Q: What does ωB97X-D3(BJ) give for the prereaction complex for the ligand exchange WH₂Cl₃(g) + AlH₃(g) → WH₃Cl₂(g) + AlH₂Cl(g) (doublet spin state)?
A: The r_W–Al (extra reactant–reactant bond) is 2.71 Å, the order of the additional tungsten-aluminum bond between the two reacting species from Mayer analysis is 0.48, the r_H–Al (extra reactant–reactant bond) is 1.80 Å, the order of the additional hydrogen-aluminum bond between the two reacting species from Mayer analysis is 0.33, the Hirshfeld group charge Q of the atoms originating from the first reactant is -0.01 e and the net unpaired spin population on the atoms from the first reactant is 0.97.